Compound, Space group, Case, Functional, Remark, Result
Si-Ge bond oxidation in an aqueous medium with HO₂⁻ as the oxidant (SiGe represented by a SiH₂F-GeH₃ cluster), -, "extra explicit H2O: 3, etchant: 1 mol/L, path: alternative to lowest found, mechanism: multistep oxidation", ωB97M-V/C-PCM//B3LYP-D4, "this method missed its lab check; rough, as a constrained structure stands in for a saddle; ωB97M-V's barriers for Ge and SiGe are far above those from measured etch rates", Gibbs energy of activation at 25 °C taken as the largest increase from the reactants or any preceding minimum 56.7 kJ/mol
reactant adduct in the vapor-phase ligand-exchange step RhCl(PF₃)₂ + Al(C₂H₅)₃ → Rh(C₂H₅)(PF₃)₂ + Al(C₂H₅)₂Cl, -, 2S+1 = 1, ωB97X-D3(BJ), -, molar entropy at 298 K and 1 bar referenced to the isolated reactants -214.6 J/(mol K); bond length d_Rh–Al of the additional bond between the two reacting species 2.41 Å; Mayer bond order for the additional inter-reactant Rh-Al bond 0.58; Σq_Hirshfeld (atoms of reactant 1) -0.01 e
bixbyite In2O3, Ia-3, "Al on In's site next to Mg on In's site, charge 0, spin 1/2, on the In site with 6 O at a mean 2.18 Å and the In site with 6 O at a mean 2.19 Å, about C1 symmetry, nucleus: In with 6 O at 2.13 to 2.35 Å, 2.35 Å from the atom with the most spin", PBEsol on HSE06 geometries, "a lower, rearranged state exists; the isotropic part lacks core polarization", ¹¹⁵In isotropic hyperfine constant -47.3 MHz; axial hyperfine parameter b for indium-115 (with A∥ = a + 2b) -1.95 MHz
"hydroxylated α-Al₂O₃(0001), with 15.3 bridging OH per nm²", -, "reaction O-ZrCl3* + H2O → O-ZrCl2(OH)* + HCl (co-reactant's ligand exchange; following O-H* + ZrCl4 → O-ZrCl3* + HCl; the grafted Zr is bonded to one O and two OH of the surface), A_cell = 1.37 nm²", transition-state theory on HSE06-D3(BJ)//r²SCAN+rVV10, r2SCAN+rVV10 missed its lab check on barriers; the products lie above the transition state, decadic logarithm of the rate of passage over the barrier (s⁻¹ per empty site) starting from gas at 1 Torr and 100 °C 3.1; decadic logarithm of the rate of passage over the barrier (s⁻¹ per empty site) starting from gas at 1 Torr and 200 °C 3.2; decadic logarithm of the rate of passage over the barrier (s⁻¹ per empty site) starting from gas at 1 Torr and 300 °C 3.2; decadic logarithm of the rate of passage over the barrier (s⁻¹ per empty site) starting from gas at 1 Torr and 400 °C 3.3; log10 of the first-order rate constant in s⁻¹ for barrier crossing from the adsorbed state at 100 °C 4.2; log10 of the first-order rate constant in s⁻¹ for barrier crossing from the adsorbed state at 200 °C 6.2
Mo at the Σ5 (310)/[001] symmetric tilt GB in body-centred cubic W, -, "solute on the most highly compressed W site, 0.79 nm² of boundary per solute atom", DFT (r2SCAN), this method missed its lab check, "solute binding energy relative to a substitutional site in bulk W, negative if bound -0.02 eV"
(CH₃)₂NNH₂(ads) → CH₃N(CH₂)NH₂(ads) + H(ads) on Ru(0001) at a CH₂CHCH₂ precoverage of 2.9 nm⁻², -, slab cell with a surface area of 1.02 nm², harmonic transition-state theory on r²SCAN+rVV10//rev-vdW-DF2, "the same calculation in rev-vdW-DF2 missed its lab check on clean surfaces' barriers; any barrier to entering the layer is left out; may be too fast, as any rise to the separated fragments isn't counted", "log10 of the reactive sticking coefficient at 300 °C, neglecting site blocking by the layer 0.0"
reaction Co(iPr-amd)2* → Co(CH3CH(CH3)NC(CH3)NC(CH3)CH3)(iPr-amd)* + H* on Co/Si-terminated CoSi(100) precovered with 2.6 CH3 per nm², -, "1.56 nm² cell, iPr-amd: N,N'-diisopropylacetamidinate", rev-vdW-DF2, "this method missed its lab check on clean surfaces' barriers; the barrier may be far too high, as the path may not begin at the reactant's lowest pose; it binds differently on the clean surface", "change in transition-state energy from the clean surface, with both energies relative to the gas 1.29 eV"
hydroxylated m-HfO₂ (001) facet with 7.6 bridging OH groups per nm², -, "ordered monolayer of the silanetriol C4H12O3Si (O-H* + R-Si(OH)3 → O-Si(OH)2R* + H2O, R = butyl), surface density 3.79 molecules per nm², 1 in each cell", BEEF-vdW on rev-vdW-DF2 geometries, this kind of calculation missed its lab check; such changes were mostly too negative; the silanes aren't cross-linked, "work function change upon coating (vacuum level shift, no band bending) -0.61 eV"
"Si(100)-(2×1) with every dimer capped by one OH and one H, the OH groups aligned on one side of the row", -, "N atom (bonded to 2 C and Ta; N-C 1.45 Å, N-Ta 2.06 Å; one of 4 alike) of intact adsorbed Ta(NMe2)5, adsorbed at a surface density of 0.85 × 10¹⁴ per cm²", r²SCAN ΔSCF on r²SCAN+rVV10 geometries, "not checked against measurements; the surface is metastable, as it has a lower form", "N 1s core-level shift referenced to N with 2 C neighbours and one Ta neighbour in Ta(NMe2)5 vapour, averaged over 5 such atoms -0.93 eV; initial state contribution to the N 1s XPS shift relative to N bonded to 2 C and Ta in Ta(NMe2)5 vapour, mean of 5 such atoms 0.15 eV; final-state effect in the N 1s core-level binding energy shift with respect to N coordinated to 2 C and Ta in gas-phase PDMAT, averaged over 5 such atoms -1.08 eV"
alpha-quartz SiO₂, -, "Al_Si-Liᵢ complex, charge -1, spin 1/2, about C1 symmetry, nucleus: Si with 4 O at 1.65 to 1.73 Å, with the most spin", DD-PBE0 on HSE06 geometries, this charge is never the stable one, spin-up minus spin-down electron count in the atom's Voronoi cell 0.324 electrons
intermediate of the gas-phase ligand exchange Zr(N(CH3)2)4 + BH3 → ZrH(N(CH3)2)3 + BH2N(CH3)2, -, "singlet state, old and new bonds both present", r²SCAN-D4//ωB97X-D3(BJ), not checked against measurements, enthalpy change from the free reactants at 298 K -215.2 kJ/mol
wurtzite AlN, "P6₃mc, No. 186", "Sc_Al-V_N complex, charge -1, spin 1, about Cs symmetry, nucleus: Al with 3 N at 1.92 to 1.94 Å, 2.87 Å from the atom with the most spin, mean of 2 alike", hybrid DFT (HSE06), -, ²⁷Al quadrupolar coupling constant -3.30 MHz; electric field gradient asymmetry parameter 0.74; spin-up minus spin-down electron count in the atom's Voronoi cell 0.242 electrons; s-orbital spin population in the atom's PAW sphere 0.029 electrons; spin-up minus spin-down p occupation in the atom's PAW sphere 0.044 electrons; Nd↑ − Nd↓ in the atom's PAW sphere 0.012 electrons
In on Hf's site near the interface of amorphous HfO2 on amorphous In2O3, -, "2.2 Å into the amorphous HfO2 from interface 1, at a site bonded to 6 O", TASK, one site in one model; involves a charge at which the stack's own anions bond to each other; the same calculation in HSE06 missed its lab check, effective correlation energy U_eff at charge state 0 -0.37 eV
beta-Ga₂O₃, "C2/m, No. 12", "Pb_Ga, octahedrally coordinated Ga site, q = +1, defect density 1e20 cm⁻³, without phonon-carrier scattering", r²SCAN + T-matrix and Boltzmann transport, this method missed its lab check on dopants that give free carriers; the defect's scattering is probably a little low, mean phonon relaxation rate due to defect scattering at 1.5 THz 6.0 ns⁻¹; mean phonon relaxation rate due to defect scattering at 2 THz 64 ns⁻¹; mean phonon relaxation rate due to defect scattering at 3 THz 96 ns⁻¹; mean phonon relaxation rate due to defect scattering at 4 THz 69 ns⁻¹; mean phonon relaxation rate due to defect scattering at 6 THz 67 ns⁻¹
"amorphous mixed oxide of indium, gallium and zinc in the atomic proportions 1:3:6", -, "O atom (bonded to 1 Ga and 3 Zn; to 1 Ga and 2 Zn without the defect; 2.59 Å from the defect) at an O vacancy (charge 0; the missing O was bonded to 1 Ga and 3 Zn; nearest metals Ga at 1.4 Å, Zn at 1.7 Å, Zn at 1.8 Å, Zn at 2.5 Å and Zn at 3.5 Å)", HSE06 on r²SCAN geometries, such values missed their lab check; a learned potential made the glass, oxygen-17 quadrupolar coupling C_Q 4.69 MHz
aqueous-phase [La(C₂H₄NO₂)₂(H₂O)₅]+, -, "capped square antiprismatic, singlet, ligand bound by 2 amine N and 2 carboxyl O; ligand, in any protonation state: glycinate", B3LYP-D4/C-PCM with no outer waters, -, O–H bond length for the most positively charged H 0.970 Å; zero-point energy correction 669.3 kJ/mol; CN_La 9